DFT results

formula & symmetry & case & theory & remark & result & experiment \\
\hline
RbTaOIBr3 & P1 & - & HSE06+D3(BJ) & - & incompressibility 18 GPa & - \\
TaRuNi4 & F-43m & - & r²SCAN & doubtful & incompressibility 254 GPa & - \\
Hf2InN & P6_3/mmc & - & MACE-MPA-0 (machine-learned potential) & without LO-TO splitting & highest-frequency Γ mode without LO–TO splitting 368 1/cm & - \\
InSiTe2S & C2 & - & HSE06+D3(BJ) & - & volume per atom 26.4 Å^3/atom & - \\
cubic BaZrO3 & - & uniaxial [001] strain of -2% & B3PW91 & - & calculated direct band gap 5.130 eV & unstrained BaZrO3 (cubic perovskite, Pm-3m): smallest direct gap 5.3 eV (Γ-Γ) \\
Hf5Al2 & C2/m & under an applied pressure of 6 GPa & GGA-PBEsol & - & near-Fermi-level density of states (DOS, window half-width ≈ 0.2 eV) 0.859 states/eV per atom & - \\
Co2P2O7 & C2/m & - & HSE & - & net spin moment 0.55 μ_B/atom & - \\
HfFe4Pd & F-43m & +4.5% [110]/[001] shear strain & GGA-PBEsol & - & net spin moment 1.31 μ_B/atom & - \\
beta-ZrSi & Cmcm & under biaxial strain of +3% in the (010) plane, other dimensions fixed & HISS & - & lowest q = 0 optical phonon frequency ν_opt (minus sign if imaginary) 140.2 1/cm & - \\
PtS & P4_2/m & -4.5% [110] uniaxial strain, lateral dimensions fixed & TPSSh & - & calculated bandgap 0.97 eV & PtS (tetragonal, B17, P42/mmc): band gap 0.64 eV (polycrystal, thermal gap, p-type) \\
K4PdPtH4 & Cmmm & - & mBEEF & - & me* 0.39 m₀ & - \\
Au2AgGa & I4/mmm & - & HSE03+SOC & - & volume per atom 17.1 Å^3/atom & - \\
YInSe2 & R3m & - & HSE & - & heat of formation -1.46 eV atom⁻¹ & - \\
Ca2SnO4 & Pbam & under an applied pressure of 6 GPa & LDA & - & calculated direct band gap 2.981 eV & Ca2SnO4 (Pbam) at ambient pressure: band gap 5.05 eV \\
thortveitite-type In2Si2O7 & - & -2.4% [010] uniaxial strain, lateral dimensions fixed & evGW0@r2SCAN & doubtful: the step to a band edge, which was taken from another method's bands, may not hold here & calculated bandgap 5.79 eV & - \\
Mg2PbGeP4 & I-4 & - & GGA-PBEsol & - & heat of formation -0.18 eV atom⁻¹ & - \\
LuNbAl4 & F-43m & - & PBEsol+SOC & - & calculated bandgap 0.00 eV & - \\
InAl3NSb3 & R3m & - & r²SCAN & - & density 4.651 g cm⁻³; mean nearest-neighbour distance 2.406 angstrom; lattice constant a 4.178 angstrom; lattice parameter c 40.74 angstrom; average of the 4 shortest interatomic distances from the N site 2.315 angstrom & - \\
MAX-phase Ta2GaC & - & - & MS-PBEl & - & volume per atom 14.1 Å^3/atom & - \\
Ga4As3Sb & R3m & - & r²SCAN & - & lowest q = 0 optical phonon frequency ν_opt (minus sign if imaginary) 44.23 1/cm & - \\
KLi2LaP2 & P-3m1 & - & LDA & - & Debye temperature (elastic) 363.2 K & - \\
NaAgLiRhH6 & F-43m & - & PET-OMAD-S (machine-learned potential) & - & Debye temperature (elastic) 417.0 K & - \\
SrZrPd2 & P4/mmm & - & HSE & doubtful: it includes the strain energy of another functional's geometry & heat of formation -0.70 eV atom⁻¹ & - \\
VNO2F6 & Cmmm & - & HSE06+D3(BJ) & - & volume per atom 13.2 Å^3/atom & - \\